LaAs2 (space group P21/c) was studied in DFT-HSE06, where its magnetic moment equals 0.00 μB/atom.
TaZn3 (space group Pm-3m) was studied in DFT-r2SCAN, where its magnetic moment equals 0.00 μB/atom.
Within r2SCAN-L, orthorhombic NaPtPb2 (space group Cmcm, No. 63) is found to have a magnetic moment of 0.00 μB/atom.
Within HSEsol, cubic MgZn3S4 (space group P-43m, No. 215) is found to have a magnetic moment of 0.00 μB/atom.
monoclinic Cu2VO5 (space group P2_1/c, No. 14) was studied in r2SCAN+U+rVV10, where its magnetic moment equals 0.00 μB/atom.
Within r2SCAN+U, DyCrO3 (space group Pnma) (remark: 4f moments left out) is found to have a magnetic moment of 0.00 μB/atom.
CuVP2S6 (space group P1) was studied in r2SCAN+rVV10, where its magnetic moment equals 0.20 μB/atom.
tetragonal Mn2GaSn (space group I4mm, No. 107) was studied in DFT-r2SCAN, where its magnetic moment equals 0.02 μB/atom.
Within DFT-HSE06, Fe2Al4O9 (space group P-3c1) is found to have a magnetic moment of 0.00 μB/atom.
Within DFT-r2SCAN, tetragonal MnRh4 (space group I4/m, No. 87) is found to have a magnetic moment of 0.00 μB/atom.
Within DFT-r2SCAN, rhombohedral Mn3FeGe4 (space group R3, No. 146) (remark: the magnetic order is undecided) is found to have a magnetic moment of 1.18 μB/atom.
Within DFT-r2SCAN, BaNi12Si6 (space group R-3m) is found to have a magnetic moment of 0.00 μB/atom.
Within DFT-r2SCAN, trigonal ZrNb3In2C2 (space group P3m1, No. 156) is found to have a magnetic moment of 0.00 μB/atom.
tetragonal CoZn3 (space group I4/mmm, No. 139) was studied in DFT-r2SCAN, where its magnetic moment equals 0.26 μB/atom.
pyrochlore Sc2Si2O7 was studied in DFT-r2SCAN, where its magnetic moment equals 0.00 μB/atom.
hexagonal MgNi3Ga2 (space group P6_3/mmc, No. 194) was studied in DFT-r2SCAN, where its magnetic moment equals 0.00 μB/atom.
orthorhombic HfTi2C3 (space group Immm, No. 71) was studied in DFT-r2SCAN, where its magnetic moment equals 0.00 μB/atom.
Within HSEsol, monoclinic CaNbO4 (space group P2_1/c, No. 14) is found to have a magnetic moment of 0.00 μB/atom.
tetragonal SrPd3Si (space group P4/nmm, No. 129) was studied in DFT-r2SCAN, where its magnetic moment equals 0.00 μB/atom.
Within DFT-r2SCAN, tetragonal Hf2TaSi2 (space group P4/mbm, No. 127) is found to have a magnetic moment of 0.00 μB/atom.
orthorhombic SiSe2 (space group Ibam, No. 72) was studied in DFT-r2SCAN, where its magnetic moment equals 0.00 μB/atom.
orthorhombic Fe3B (space group Pnma, No. 62) was studied in DFT-r2SCAN, where its magnetic moment equals 1.79 μB/atom.
Within r2SCAN+rVV10, monoclinic Te2O5 (space group P2_1, No. 4) is found to have a magnetic moment of 0.00 μB/atom.
Within DFT-r2SCAN, chalcopyrite TlCuS2 is found to have a magnetic moment of 0.00 μB/atom.